First-principles data

optB88-vdW//rev-vdW-DF2 predicts that the fragmentation of adsorbed Al(C2H5)2F into Al(C2H5)F and C2H5 adspecies on Al-terminated Al3Ta(110) (remark: the same calculation in rev-vdW-DF2 missed its lab check; the top lies below the separated reactants or products) has an energy barrier for the surface reaction from the adsorbed initial state of 0.05 eV and a transition-state energy relative to the gas-phase reactant of -1.70 eV.
optB88-vdW//rev-vdW-DF2 predicts that CHOH* → COH* + H* on Co/Si-terminated CoSi(100) (remark: the same calculation in rev-vdW-DF2 missed its lab check) has an energy barrier for the surface reaction from the adsorbed initial state of 0.77 eV.
RPBE//rev-vdW-DF2 predicts that the elementary step CH3CH2CH2* + * → CH3CH2CH* + H* on TaSi2(10-12) with Si termination has an energy barrier for the surface reaction from the adsorbed initial state of 0.85 eV.
RPBE//rev-vdW-DF2 predicts that the reaction Hf(NH2)Br* → Hf(NH)Br* + H* on Hf/N-terminated HfN(100) (remark: the program warned about an electronic state; the barrier may be too low, as DFT didn't follow the whole path) has an energy barrier for the surface reaction from the adsorbed initial state of 0.83 eV.
rev-vdW-DF2 predicts that the reaction CH2C(OH)CHCO* → CH2C(O)CHCO* + H* on Rh(111) (remark: this method missed its lab check) has an energy barrier for the surface reaction from the adsorbed initial state of 0.58 eV and a transition-state energy relative to the gas-phase reactant of -2.49 eV.
r2SCAN+rVV10//rev-vdW-DF2 gives the SiH3SiH2SiH2_ads → SiH3SiH2_ads + SiH2_ads step on the Ru/Si-terminated surface of CsCl-type RuSi(110) (remark: the same calculation in rev-vdW-DF2 missed its lab check; an adsorbate has partly split; the barrier may be too low, as DFT didn't follow the whole path) an energy barrier for the surface reaction from the adsorbed initial state of 0.88 eV.
r2SCAN+rVV10//rev-vdW-DF2 gives CH3NCH* → CH3NC* + H* on Al/Rh-terminated RhAl(110) (remark: the same calculation in rev-vdW-DF2 missed its lab check; a much lower path may exist) an energy barrier for the surface reaction from the adsorbed initial state of 1.15 eV.
RPBE//rev-vdW-DF2 gives the bond scission of adsorbed SiHF3 that gives SiHF2* and F* on molybdenum (110) (remark: the path may rise further; it probably has a faster way to split; only an estimate, as no saddle converged; the reactant is unbound in this method, so this means little; the top lies below the separated reactants or products) an energy barrier for the surface reaction from the adsorbed initial state of -0.05 eV.
optB88-vdW//rev-vdW-DF2 gives the bond scission of adsorbed CF2C(O)CC(CF3)O that gives CF3C(O)CC(CF)O* and F* on copper (111) (remark: the same calculation in rev-vdW-DF2 missed its lab check) an energy barrier for the surface reaction from the adsorbed initial state of 0.75 eV.
optB88-vdW//rev-vdW-DF2 predicts that the reaction Co(acac)* → Co* + acac* on Al/Co-terminated CoAl(110) (acac: acetylacetonate) (remark: the same calculation in rev-vdW-DF2 missed its lab check; the program warned about an electronic state; DFT didn't follow the whole path) has an energy barrier for the surface reaction from the adsorbed initial state of 0.83 eV.
RPBE//rev-vdW-DF2 gives the reaction SiH* → H* + Si* on Si-terminated hexagonal MoSi2(10-11) an energy barrier for the surface reaction from the adsorbed initial state of 0.63 eV.
optB88-vdW//rev-vdW-DF2 predicts that the reaction CH2CHCHCH2* → CH2CHCHCH* + H* on Ru(10-11) (remark: the same calculation in rev-vdW-DF2 missed its lab check) has an energy barrier for the surface reaction from the adsorbed initial state of 0.35 eV and a transition-state energy relative to the gas-phase reactant of -2.17 eV.
RPBE//rev-vdW-DF2 gives the elementary step *CH3CCHCCH2 → *CH2CCHCCH2 + *H over Sc/Si-terminated ScSi(010) (lattice parameters ordered c < a < b) an energy barrier for the surface reaction from the adsorbed initial state of 1.08 eV.
r2SCAN+rVV10//rev-vdW-DF2 predicts that the surface reaction COH(a) → CO(a) + H(a) on the N termination of ε-TaN(10-11) (remark: the same calculation in rev-vdW-DF2 missed its lab check) has an energy barrier for the surface reaction from the adsorbed initial state of 0.58 eV.
r2SCAN+rVV10//rev-vdW-DF2 gives C2H6* → 2 CH3* on Si-terminated NiSi2(111) (remark: the same calculation in rev-vdW-DF2 missed its lab check) an energy barrier for the surface reaction from the adsorbed initial state of 2.07 eV and a transition-state energy relative to the gas-phase reactant of 1.86 eV.
rev-vdW-DF2 predicts that the splitting of surface-bound MoNF5 into surface-bound MoNF4 and one fluorine adatom on the (001) face of beta-Mo2N terminated by molybdenum and nitrogen (remark: this method missed its lab check) has an energy barrier for the surface reaction from the adsorbed initial state of 0.57 eV.
rev-vdW-DF2 gives NiCl* + * → Ni* + Cl* on Ni(111), with * a surface site (remark: this method missed its lab check) an energy barrier for the surface reaction from the adsorbed initial state of 0.23 eV.
rev-vdW-DF2 gives the elementary step SiH2F2* + * → SiHF2* + H* on CoSi2(111) with Si termination (remark: this method missed its lab check; the saddle is mainly another motion than the bond's breaking) an energy barrier for the surface reaction from the adsorbed initial state of 0.38 eV and a transition-state energy relative to the gas-phase reactant of 0.16 eV.
optB88-vdW//rev-vdW-DF2 predicts that SiClOCH(CH2N(CH3)2)(CH3)* → dmap* + SiCl* on Ni-terminated δ-Ni2Si(100) (b < a < c) (dmap: 1-dimethylamino-2-propoxide) (remark: the same calculation in rev-vdW-DF2 missed its lab check; the barrier may be far too high, as the path may not begin at the reactant's lowest pose) has an energy barrier for the surface reaction from the adsorbed initial state of 1.19 eV.
optB88-vdW//rev-vdW-DF2 predicts that cleavage of hydrogen from surface-bound CHOH, with COH and H both staying adsorbed, on tetragonal WSi2(112) terminated by silicon (remark: the same calculation in rev-vdW-DF2 missed its lab check; the surface itself rearranges) has an energy barrier for the surface reaction from the adsorbed initial state of 1.13 eV.
RPBE//rev-vdW-DF2 predicts that CF3CHCHC(CF3)O(ads) → CF3CCHC(CF3)O(ads) + H(ads) on Al-terminated θ-phase CuAl2(001) has an energy barrier for the surface reaction from the adsorbed initial state of 1.47 eV and a transition-state energy relative to the gas-phase reactant of -0.34 eV.
optB88-vdW//rev-vdW-DF2 gives the reaction HF* → F* + H* on Si/Ti-terminated C54-TiSi2(131) (axes a < b < c) (remark: the same calculation in rev-vdW-DF2 missed its lab check) an energy barrier for the surface reaction from the adsorbed initial state of 0.00 eV and a transition-state energy relative to the gas-phase reactant of -0.82 eV.
RPBE//rev-vdW-DF2 predicts that the reaction Al(C2H5)I2* → Al(C2H5)I* + I* on Al-terminated γ-TiAl(110) has an energy barrier for the surface reaction from the adsorbed initial state of 0.04 eV and a transition-state energy relative to the gas-phase reactant of -0.94 eV.
RPBE//rev-vdW-DF2 gives the reaction CH3C(CH3)NC* → CH3C(CH2)NC* + H* on Ni/Si-terminated NiSi(111) precovered with 13.0 Si per nm² (1.16 nm² cell) an energy barrier for the surface reaction from the adsorbed initial state of 0.92 eV and a change in apparent activation energy relative to the clean surface, both measured from the gas phase of -0.03 eV.
r2SCAN+rVV10//rev-vdW-DF2 predicts that the reaction cyclo[CH2CH2CH2CHCHCH]* → chd* + H* on Si-terminated Mo3Si(110) (chd: 1,3-cyclohexadiene) (remark: the same calculation in rev-vdW-DF2 missed its lab check) has an energy barrier for the surface reaction from the adsorbed initial state of 1.12 eV.
rev-vdW-DF2 gives the reaction HCOOH* → HCOO* + H* on Ir(111) precovered with 11.6 F per nm² (1.03 nm² cell) (remark: this method missed its lab check on clean surfaces' barriers; the barrier may be too high, as the path starts above the reactants' lowest state) an energy barrier for the surface reaction from the adsorbed initial state of 1.00 eV, a reverse Ea relative to isolated adsorbed products of 1.12 eV and a change in apparent activation energy relative to the clean surface, both measured from the gas phase of -0.36 eV.
r2SCAN+rVV10//rev-vdW-DF2 predicts that the reaction Rh(CO)* → Rh* + CO* on Si-terminated MnP-type RhSi(011) (axes b < a < c) (remark: the same calculation in rev-vdW-DF2 missed its lab check) has an energy barrier for the surface reaction from the adsorbed initial state of 1.32 eV.
r2SCAN+rVV10//rev-vdW-DF2 gives the reaction AlCpI2* → AlI2* + (Cp)* on Al/Ir-terminated IrAl(110) (remark: the same calculation in rev-vdW-DF2 missed its lab check; further bonds break past the saddle) an energy barrier for the surface reaction from the adsorbed initial state of 0.87 eV and a transition-state energy relative to the gas-phase reactant of -3.22 eV.
r2SCAN+rVV10//rev-vdW-DF2 predicts that the reaction SiOC(CH3)(CHC(CH3)(O))* → acac* + Si* on Si-terminated PtSi(011) (axes b < a < c) (acac: acetylacetonate) (remark: the same calculation in rev-vdW-DF2 missed its lab check; the barrier may be too low, as DFT didn't follow the whole path; a much lower path may exist) has an energy barrier for the surface reaction from the adsorbed initial state of 1.44 eV.
RPBE//rev-vdW-DF2 gives the bond scission of adsorbed CH3CH(CH3)OH that gives CH3CH(CH2)OH* and H* on cobalt (0001) an energy barrier for the surface reaction from the adsorbed initial state of 1.17 eV and a transition-state energy relative to the gas-phase reactant of 1.25 eV.
r2SCAN+rVV10//rev-vdW-DF2 gives the surface reaction CpAl(N(CH3)2)2(ads) → CpAl(N(CH3)2)(ads) + N(CH3)2(ads) on Al/Sc-terminated Al3Sc(111) (remark: the same calculation in rev-vdW-DF2 missed its lab check) an energy barrier for the surface reaction from the adsorbed initial state of 0.63 eV and a transition-state energy relative to the gas-phase reactant of -1.56 eV.
RPBE//rev-vdW-DF2 predicts that Cl loss from SiHCl2* to give SiHCl* and Cl* on the Si-terminated (210) facet of TiSi (axis convention b < c < a) has an energy barrier for the surface reaction from the adsorbed initial state of 0.16 eV.